(cyclopentadienyl)tris(dimethylamido)hafnium adsorbed on a full inhibitor layer of aniline (bound by aniline → C6H6N* + ½ H2; 5.4 per nm²) on clean Cu(111) (1.48 nm² cell) was studied in transition-state theory on r²SCAN+rVV10 (remark: not checked against measurements; with estimated vibrations), where its common logarithm of k<sub>des</sub> in s⁻¹ for the molecularly adsorbed species leaving intact at 150 °C equals 12.9.
Within transition-state theory on rev-vdW-DF2//r²SCAN+rVV10, tricarbonyl(trimethylenemethane)ruthenium adsorbed on a full inhibitor layer of (dimethylamino)trimethylsilane (bound by SiMe3(NMe2) + H* → SiC3H9* + C2H7N; 3.4 per nm²), less one molecule per cell, on amorphous TiO<sub>2</sub> with 4.1 OH per 100 Å² of surface (1.46 nm² cell) (remark: not checked against measurements; one patch of a glass that a learned potential made; with estimated vibrations) is found to have a common logarithm of k<sub>des</sub> in s⁻¹ for the molecularly adsorbed species leaving intact at 150 °C of 12.7.
(cyclopentadienyl)tris(dimethylamido)hafnium adsorbed on a full inhibitor layer of 1,2,4-triazole (bound by triazole + NH2* → C2H2N3* + NH3; 3.4 per nm²) on a-Si<sub>3</sub>N<sub>4</sub> with 4.3 NH<sub>2</sub>/nm² and 4.3 NH/nm² (1.16 nm² cell) was studied in transition-state theory on optB88-vdW//r²SCAN+rVV10 (remark: not checked against measurements; one patch of a glass that a learned potential made; the slab has a lower form; with estimated vibrations), where its common logarithm of k<sub>des</sub> in s⁻¹ for the molecularly adsorbed species leaving intact at 150 °C equals 9.1, its common logarithm of k<sub>des</sub> in s⁻¹ for the molecularly adsorbed species leaving intact at 250 °C equals 11.3 and its common logarithm of k<sub>des</sub> in s⁻¹ for the molecularly adsorbed species leaving intact at 350 °C equals 12.8.
Within transition-state theory on rev-vdW-DF2//r²SCAN+rVV10, HfCl4 adsorbed on a full inhibitor layer of butanal (bound by butanal → C4H7O* + ½ H2; 3.8 per nm²) on clean Ru(0001) (1.57 nm² cell) (remark: not checked against measurements; it binds more strongly between the inhibitors; with estimated vibrations) is found to have a common logarithm of k<sub>des</sub> in s⁻¹ for the molecularly adsorbed species leaving intact at 150 °C of 12.8.